DFT results

H-covered Si(110) with one adatom bound to each topmost Si, etch step (*Si)(*SiH)2SiCl + HCl(g) → (*Si)(*SiH)SiCl2 + *SiH2 (HCl breaking the Si-Si chain bond), 1.25 nm² supercell | transition-state theory on HSE06-D3(BJ)//r2SCAN+rVV10 with a CCSD(T) cluster correction (remark: r2SCAN+rVV10 missed its lab check on barriers) | log10 of the reaction rate per free site in s⁻¹ from the gas phase at 1 Torr and 25 °C: -32.8 | log10 of the reaction rate per free site in s⁻¹ from the gas phase at 1 Torr and 250 °C: -17.4 | log10 of the reaction rate per free site in s⁻¹ from the gas phase at 1 Torr and 600 °C: -9.1 | log₁₀[k(25 °C)/s⁻¹] for reaction from the adsorbed complex: -26.2 | log₁₀[k(250 °C)/s⁻¹] for reaction from the adsorbed complex: -9.8
α-quartz SiO2(0001) with 9.7 geminal silanols per nm², etch step (*O)2SiF2 + CF2(g) → (*O)SiF2-CF2-*O (CF2 inserting into the Si-O back bond), 1.44 nm² cell | transition-state theory on HSE06-D3(BJ)//r2SCAN+rVV10 with a CCSD(T) cluster correction (remark: r2SCAN+rVV10 missed its lab check on barriers; a higher saddle may lie on the way) | log10 of the reaction rate per free site in s⁻¹ from the gas phase at 1 Torr and 25 °C: -20.8 | log10 of the reaction rate per free site in s⁻¹ from the gas phase at 1 Torr and 250 °C: -11.8 | log10 of the reaction rate per free site in s⁻¹ from the gas phase at 1 Torr and 600 °C: -6.9 | log₁₀[k(25 °C)/s⁻¹] for reaction from the adsorbed complex: -16.6 | log₁₀[k(250 °C)/s⁻¹] for reaction from the adsorbed complex: -4.9 | log₁₀[k(600 °C)/s⁻¹] for reaction from the adsorbed complex: 1.3